{"compound": "a-InGaZnO4", "system": "In atom (neighbours O at 2.13, 2.17, 2.18, 2.25, 2.32 and 2.50 Å; nearest metal Zn at 3.06 Å; 4.35 Å from the defect) at an O vacancy (charge +1; the missing O was bonded to 1 In, 1 Ga and 2 Zn; nearest metals Zn at 1.6 Å, Ga at 1.9 Å, Zn at 2.3 Å, In at 3.0 Å and Ga at 3.2 Å)", "method": "LAK on r2SCAN geometries", "remark": "a learned potential made the glass; the structure isn't a minimum in HSE06; this form is never the stable one in HSE06", "s contribution to the local spin moment in the PAW sphere [electrons]": 0.002, "α minus β p-electron population in the atom's PAW sphere [electrons]": 0.000, "on-site d spin population (PAW sphere) [electrons]": 0.000}
{"compound": "nickel monosilicide (NiSi)", "space_group": "Pnma", "system": "substitutional O (O_Ni) in the off-centre configuration", "method": "r2SCAN + defect scattering theory", "remark": "not checked against measurements", "isotropic average of the dilute-limit defect resistivity per at.% [μΩ cm per at.%]": 21.6, "residual resistivity increase per at.% of defects along [100], dilute limit [μΩ cm per at.%]": 17.1, "b-axis residual resistivity per atomic percent in the dilute limit [μΩ cm per at.%]": 20.5, "out-of-plane (c-axis) residual resistivity per at.%, dilute limit [μΩ cm per at.%]": 27.1}